Computed values

We ran r2SCAN, harmonic on the titanium tantalum nitride TiTaN (P4/nmm) and found that its lowest zone-centre optical mode frequency calculated with r2SCAN (negative if imaginary) is 98 cm-1, its highest Γ-point phonon frequency without LO-TO splitting (r2SCAN) is 597 cm-1, its softest cell-doubling zone-boundary phonon in r2SCAN (imaginary frequencies given as negative) is 56 cm-1, its frequency of the most unstable phonon mode from r2SCAN (negative, or 0 if all modes are stable) is 0 cm-1, its upper limit of the r2SCAN phonon spectrum is 635 cm-1 and its average phonon frequency (r2SCAN) is 326 cm-1.
We ran r2SCAN+rVV10, harmonic on the barium silver telluride Ba2Ag2Te3 (R-3m) and found that its lowest zone-centre optical mode frequency calculated with r2SCAN (negative if imaginary) is 19 cm-1, its highest Γ-point phonon frequency without LO-TO splitting (r2SCAN) is 138 cm-1, its softest cell-doubling zone-boundary phonon in r2SCAN (imaginary frequencies given as negative) is -14 cm-1, its frequency of the most unstable phonon mode from r2SCAN (negative, or 0 if all modes are stable) is -14 cm-1 and its upper limit of the r2SCAN phonon spectrum is 146 cm-1.
We ran r2SCAN+rVV10, harmonic on TaNi2Se2 (Pnma) and found that its lowest zone-centre optical mode frequency calculated with r2SCAN (negative if imaginary) is 17 cm-1, its highest Γ-point phonon frequency without LO-TO splitting (r2SCAN) is 313 cm-1, its softest cell-doubling zone-boundary phonon in r2SCAN (imaginary frequencies given as negative) is 12 cm-1, its frequency of the most unstable phonon mode from r2SCAN (negative, or 0 if all modes are stable) is 0 cm-1, its upper limit of the r2SCAN phonon spectrum is 313 cm-1 and its average phonon frequency (r2SCAN) is 172 cm-1.
When La2B4O9 (P-1) is calculated with r2SCAN, harmonic, the lowest zone-centre optical mode frequency calculated with r2SCAN (negative if imaginary) is 103 cm-1, the highest Γ-point phonon frequency without LO-TO splitting (r2SCAN) is 1347 cm-1, the softest cell-doubling zone-boundary phonon in r2SCAN (imaginary frequencies given as negative) is 73 cm-1, the frequency of the most unstable phonon mode from r2SCAN (negative, or 0 if all modes are stable) is 0 cm-1, the upper limit of the r2SCAN phonon spectrum is 1402 cm-1 and the average phonon frequency (r2SCAN) is 565 cm-1.
We ran r2SCAN, harmonic on the zirconium tungsten nitride Zr3WN6 (Ia-3) and found that its lowest zone-centre optical mode frequency calculated with r2SCAN (negative if imaginary) is -122 cm-1, its highest Γ-point phonon frequency without LO-TO splitting (r2SCAN) is 799 cm-1, its softest cell-doubling zone-boundary phonon in r2SCAN (imaginary frequencies given as negative) is -82 cm-1, its frequency of the most unstable phonon mode from r2SCAN (negative, or 0 if all modes are stable) is -122 cm-1 and its upper limit of the r2SCAN phonon spectrum is 805 cm-1.
When LaCdO (P4/nmm) is calculated with r2SCAN, harmonic, the lowest zone-centre optical mode frequency calculated with r2SCAN (negative if imaginary) is 45 cm-1, the highest Γ-point phonon frequency without LO-TO splitting (r2SCAN) is 428 cm-1, the softest cell-doubling zone-boundary phonon in r2SCAN (imaginary frequencies given as negative) is -5 cm-1 and the upper limit of the r2SCAN phonon spectrum is 517 cm-1.
When LaIrO4 (P21/c) is calculated with r2SCAN, harmonic, the lowest zone-centre optical mode frequency calculated with r2SCAN (negative if imaginary) is 51 cm-1, the highest Γ-point phonon frequency without LO-TO splitting (r2SCAN) is 689 cm-1, the softest cell-doubling zone-boundary phonon in r2SCAN (imaginary frequencies given as negative) is -23 cm-1, the frequency of the most unstable phonon mode from r2SCAN (negative, or 0 if all modes are stable) is -23 cm-1 and the upper limit of the r2SCAN phonon spectrum is 692 cm-1.
When Ti3W2Re3 intermetallic (Immm) is calculated with r2SCAN, harmonic, the lowest zone-centre optical mode frequency calculated with r2SCAN (negative if imaginary) is 103 cm-1, the highest Γ-point phonon frequency without LO-TO splitting (r2SCAN) is 312 cm-1, the softest cell-doubling zone-boundary phonon in r2SCAN (imaginary frequencies given as negative) is 48 cm-1, the frequency of the most unstable phonon mode from r2SCAN (negative, or 0 if all modes are stable) is 0 cm-1, the upper limit of the r2SCAN phonon spectrum is 343 cm-1 and the average phonon frequency (r2SCAN) is 200 cm-1.